At the optB88-vdW//rev-vdW-DF2 level, ring opening of adsorbed cyclo[CCCHCCH(O)CH] to CHCCCHCCHO* on Ir(100) (remark: the same calculation in rev-vdW-DF2 missed its lab check) shows an energy barrier for the surface reaction from the adsorbed initial state of 0.61 eV.
At the rev-vdW-DF2 level, CH₃CCHCCH₂* → CH₂CCH* + CH₃C* on the Al/Cu-terminated θ-CuAl₂(101) surface (remark: this method missed its lab check; the surface itself rearranges; a much lower path may exist) shows an energy barrier for the surface reaction from the adsorbed initial state of 1.78 eV.
According to rev-vdW-DF2, the reaction Rh(MeCp)(chd)* → Rh(cyclo[CH2CHCHCHCHCH])(MeCp)* + H* on Rh(211) precovered with 7.9 O per nm² (1.78 nm² cell, chd: 1,3-cyclohexadiene) (remark: this method missed its lab check on clean surfaces' barriers; the layer rearranges into a higher form than its reference, and a lower one may exist; an adsorbate's ring lies on the surface, and has nearly left its metal; the surface itself rearranges) has an energy barrier for the surface reaction from the adsorbed initial state of 1.00 eV.
According to r²SCAN+rVV10//rev-vdW-DF2, the reaction Ru(cod)(CO)3* → Ru(cyclo[CCH2CH2CHCHCH2CH2CH])(CO)3* + H* on Ru(0001) precovered with 7.5 NH per nm² (1.59 nm² cell, cod: 1,5-cyclooctadiene) (remark: the same calculation in rev-vdW-DF2 missed its lab check on clean surfaces' barriers; it may split as it lands; the layer has a lower arrangement that the search missed; the barrier may be too high, as the path starts above the reactants' lowest state; the saddle has no imaginary mode on a rigid slab) has an energy barrier for the surface reaction from the adsorbed initial state of 1.06 eV.